When trigonal Sr<sub>3</sub>SSe<sub>2</sub> [P-3m1] (at 2 gigapascals) is calculated with BEEF-vdW, the volume per atom is 29.3 Å³/atom.
When orthorhombic Hf<sub>3</sub>Ti<sub>2</sub>In [Cmmm] (at 1.5 gigapascals) is calculated with HSE06, the volume per atom is 20.3 Å³/atom.
When trigonal GaAl<sub>2</sub>NP<sub>2</sub> [P3m1] ((0001)-plane biaxial strain: -1%) is calculated with PET-OMAD-S (machine-learned potential), the volume per atom is 16.6 Å³/atom.
When tetragonal CuIn<sub>2</sub>AsTe<sub>2</sub> [I-4m2] is calculated with vdW-DF2, the volume per atom is 33.8 Å³/atom.
We ran PBEsol on tetragonal LaScAs [P4/nmm] and found that its volume per atom is 23.9 Å³/atom.
We ran PET-OMat-S (machine-learned potential) on trigonal InGa<sub>3</sub>PSb<sub>3</sub> [P3m1] (uniaxially strained by -1% along [0001]) and found that its volume per atom is 29.1 Å³/atom.
We ran r2SCAN+D4 on tetragonal Al<sub>2</sub>Te<sub>5</sub> [I4/m] and found that its volume per atom is 32.1 Å³/atom.
We ran r²SCAN on Ba2SeH2 [I4/mmm] (+0.5% biaxial strain in the (100) plane) and found that its volume per atom is 24.5 Å³/atom.
When trigonal Hf<sub>3</sub>MnP<sub>4</sub> [P3m1] is calculated with HSE06, the volume per atom is 16.3 Å³/atom.
When orthorhombic BaSBr [Immm] is calculated with r²SCAN, the volume per atom is 35.5 Å³/atom.
When rhombohedral KNa<sub>2</sub>Au<sub>3</sub>SbP [R3m] ((0001)-plane biaxial strain: +1.6%) is calculated with r2SCAN+rVV10, the volume per atom is 24.8 Å³/atom.
We ran PET-OMat-S (machine-learned potential) on tetragonal Nb<sub>2</sub>As [I4/mmm] and found that its volume per atom is 17.5 Å³/atom.